r²SCAN+SOC predicts that IrRu4(10-11) (R-3m) (t_film = 6.9 Å) has a work function of 4.67 eV. r2SCAN gives Zn2Ag2La(100) (I4/mmm) (t_film = 8.5 Å) a work function of 3.51 eV. vdW-DF3-opt1 predicts that CuSc2Ge2(010) (C2/m) (t_film = 6.0 Å) has a work function of 4.12 eV. PBEsol gives RbO2F2(100) (C2/m) (t_film = 10.0 Å) a work function of 5.88 eV. rev-vdW-DF2 predicts that Sn2In3PdCa3(10-10) (P-62m) (t_film = 13.1 Å) has a work function of 3.44 eV. HSE06 gives Ir3Nb2Mg(101) (P4/mmm) (t_film = 11.3 Å) a work function of 4.06 eV. MGGAC predicts that Pd2AsTe(11-20) (P-6m2) (t_film = 6.0 Å) has a work function of 5.07 eV. LDA predicts that WSb2S(010) (C2/m) (t_film = 7.9 Å) has a work function of 4.37 eV. rVV10 predicts that a 2D slab of TaHfSe (P4/nmm) (thickness of 3 layers) has a work function of 4.19 eV. LDA gives AlNi3Ta2(10-10) (P63/mmc) (t_film = 8.4 Å) a work function of 4.12 eV. LDA predicts that Co3MoSi5(11-20) (P3m1) (t_film = 7.5 Å) (remark: doubtful: the k-mesh, or the interpolation on it, may be too coarse) has a work function of 5.07 eV. PBEsol+D3 predicts that rocksalt zinc oxide(110) (t_film = 9.1 Å) has a work function of 5.24 eV. Experimentally, ZnO (P63mc) has a work function of 4.84 eV (thermal work function, n-type). r²SCAN+D3(BJ)-ATM gives MoV10(100) (C2/m) (t_film = 5.3 Å) a work function of 3.62 eV. SCAN+rVV10 predicts that NaCl-type americium phosphide(001) (t_film = 11.3 Å) has a work function of 3.80 eV. r2SCAN predicts that the (110) surface of ScNi5Al4 (P4/mmm) (4.1 Å film) has a work function of 4.38 eV. PBEsol predicts that the (100) surface of MgPdGa (I4mm) (4.9 Å film) has a work function of 4.11 eV. r²SCAN+rVV10 gives the (100) surface of Ti4Nb4Zn (I4/mmm) (18.7 Å film) a work function of 3.64 eV. r²SCAN+rVV10 gives a sheet of RuTlOCl4 (C2/m) (2 layers) (remark: doubtful) a work function of 6.87 eV. LDA gives CaBaSb(101) (P4/nmm) (t_film = 12.9 Å) a work function of 2.83 eV. HSE06 predicts that Ag2Pd(001) (I4/mmm) (t_film = 11.8 Å) (remark: doubtful) has a work function of 4.16 eV. HSE06 predicts that AlIr2W(110) (P4/mmm) (t_film = 4.0 Å) has a work function of 4.88 eV. r²SCAN+SOC gives AlPt2(100) (Pnma) (t_film = 8.1 Å) a work function of 4.72 eV. HSE06 predicts that AlPt5(010) (Cmmm) (t_film = 5.8 Å) (remark: doubtful) has a work function of 5.37 eV. HISS gives Al5Ni3Pt2(110) (P4/mmm) (t_film = 6.3 Å) a work function of 4.95 eV.